Computed values

crystal & symmetry & system & functional & remark & formation enthalpy [eV] \\
\hline
TiZrN & Pmn2_1, no. 31 & neutral missing nitrogen atom (VN), 24-atom cell, from the pure elements & DFT-LDA & - & 5.14 \\
CrSi2 & P6422 & neutral Si-on-Cr antisite, 27-atom cell, Cr-rich & DFT (PBEsol) & doubtful: it includes the strain energy of another functional's geometry & 5.21 \\
ordered Mg2Ge0.5Si0.5O4 & P3m1, no. 156 & neutral germanium self-interstitial (Ge_i), 28-atom cell, from the pure elements & DFT (PBEsol) & - & 4.38 \\
ordered PbTe0.25Se0.75 & Pm-3m, no. 221 & neutral interstitial hydrogen atom (H_i), 32-atom cell, from the pure elements & AM05 & doubtful: it includes the strain energy of another functional's geometry & 1.29 \\
calcite CaCO3 & R-3c, no. 167 & neutral missing oxygen atom (VO), 30-atom cell, from the pure elements & DFT-LDA & doubtful: it includes the strain energy of another functional's geometry & 5.56 \\
Ti2GaAs3 & P-6m2 & neutral Ga vacancy, 24-atom cell, from the pure elements & revPBE & doubtful: it includes the strain energy of another functional's geometry & 0.15 \\
HfZrO4 & Pc & neutral Hf-on-Zr antisite, 24-atom cell, from the pure elements & MACE-MPA-0+D3(BJ) (machine-learned potential) & - & -0.62 \\
NbTa2N3 & Pmm2, no. 25 & neutral missing tantalum atom (VTa) (site 3 of 3), 24-atom cell, from the pure elements & MACE-MPA-0 (machine-learned potential) & - & 2.22 \\